Computed values

Q: What does r²SCAN on HSE06 geometries give for Ti at an interstitial site (Ti_i) in 4H-SiC (4H polytype, charge +2, spin 1, about C3v symmetry, nucleus: Ti with 6 C at 2.09 to 2.34 Å and 6 Si at 2.22 to 2.53 Å, part of the defect and with the most spin) (remark: not checked against measurements)?
A: The e²qQ/h of ⁴⁷Ti is 33.7 MHz.

Q: What does PBEsol on HSE06 geometries give for Ti on Ga's site in wurtzite GaN [P63mc] (charge 0, spin 1/2, about Cs symmetry, nucleus: Ti with 4 N at 1.99 to 2.04 Å, part of the defect and with the most spin) (remark: not checked against measurements)?
A: The e²qQ/h of ⁴⁷Ti is 27.5 MHz.

Task: estimate the PBEsol on HSE06 geometries result for Cu on Ti's site in anatase TiO2 [I41/amd] (charge +1, spin 2, about Cs symmetry, nucleus: Ti with 6 O at 1.84 to 2.28 Å, 3.32 Å from the atom with the most spin) (remark: not checked against measurements; a lower, rearranged state exists).
Answer: e²qQ/h of ⁴⁷Ti 35.1 MHz

Task: estimate the PBEsol on HSE06 geometries result for a Cu-on-Ti substitution (Cu_Ti) in tetragonal SrTiO3 [I4/mcm, #140] (charge -2, spin 1/2, about C1 symmetry, nucleus: Ti with 6 O at 1.86 to 2.06 Å, 3.84 Å from the atom with the most spin, mean of 2 alike) (remark: not checked against measurements; some of the distortion may be the host's own).
Answer: e²qQ/h of ⁴⁷Ti 6.04 MHz

Q: What does PBEsol on HSE06 geometries give for a Ti-on-Hf substitution (Ti_Hf) in monoclinic HfO2 (charge -2, spin 1, about C1 symmetry, nucleus: Ti with 7 O at 2.14 to 2.34 Å, part of the defect and with the most spin) (remark: not checked against measurements)?
A: The e²qQ/h of ⁴⁷Ti is -19.6 MHz.

Q: What does HSE give for Ti on Si's site next to a vacancy of N in β-Si3N4 [P63/m] (charge 0, spin 1/2, on the N site with 3 Si at a mean 1.73 Å, about Cs symmetry, nucleus: Ti with 4 N at 1.91 to 2.75 Å, part of the defect and with the most spin) (remark: not checked against measurements)?
A: The e²qQ/h of ⁴⁷Ti is 23.9 MHz and the asymmetry parameter η is 0.71.

Q: What does HSE give for Ti on Ga's site next to a vacancy of Ga in β-Ga2O3 [C2/m] (charge 0, spin 1, on the Ga site with 4 O at a mean 1.84 Å and the Ga site with 4 O at a mean 1.84 Å, about C2h symmetry, nucleus: Ti with 6 O at 1.96 to 1.97 Å, part of the defect, 3.71 Å from the atom with the most spin) (remark: not checked against measurements; the sign means little, as η is near 1)?
A: The e²qQ/h of ⁴⁷Ti is -19.8 MHz and the asymmetry parameter η is 0.97.